Computed values

1. Ti6Mo5Ni (Cmmm): r2SCAN field gradient Vzz (Ni) 0.63 ×10²¹ V/m², field gradient's asymmetry (Ni) 0.00, quadrupole coupling size (Ni) 2.46 MHz, highest NQR line (Ni) 1.23 MHz
2. Rb₂NaGeBr₅ (Cmc2₁): r2SCAN+rVV10 field gradient Vzz (Na) 0.56 ×10²¹ V/m², field gradient's asymmetry (Na) 0.08, quadrupole coupling size (Na) 1.42 MHz, highest NQR line (Na) 0.710 MHz, field gradient Vzz (Ge) -3.48 ×10²¹ V/m², field gradient's asymmetry (Ge) 0.62